First-principles data

Li2InAlSe4 (space group I-42m, #121), neutral Al_In, 40-atom cell, from the pure elements; DFT (PBEsol); formation energy: -0.7 eV
Sb3Te2S (space group P-3m1, #164), neutral v_Sb (site 2 of 3), 48-atom cell, from the pure elements; optB86b-vdW (remark: doubtful: it includes the strain energy of another functional's geometry); formation energy: 1.4 eV
Sc3Pd12Al (space group P4/mmm, #123), neutral B_i, 32-atom cell, from the pure elements; MACE-MPA-0 (machine-learned potential); formation energy: -0.9 eV
Y3ScIn4 (space group P4/mmm), neutral In vacancy (8-fold site), 32-atom cell, from the pure elements; DFT (PBEsol); formation energy: 1.5 eV
TaCu3Zn2 (space group P4/mmm, #123), neutral H_i, 24-atom cell, from the pure elements; DFT (r2SCAN) (remark: doubtful); formation energy: -0.1 eV
BaLaTe2 (space group R3m, #160), neutral Ba_i, 28-atom cell, from the pure elements; hybrid DFT (HSE06) (remark: doubtful: it includes the strain energy of another functional's geometry); formation energy: 2.1 eV
BaCaZnS3 (space group Cmcm, #63), neutral Ca_i, 36-atom cell, from the pure elements; DFT-LDA (remark: doubtful: it includes the strain energy of another functional's geometry); formation energy: 0.6 eV
InSnSe3 (space group P-1, #2), neutral v_Se (next to 2 In and 1 Sn), 30-atom cell, from the pure elements; hybrid DFT (HSE06) (remark: doubtful: it includes the strain energy of another functional's geometry); formation energy: 0.9 eV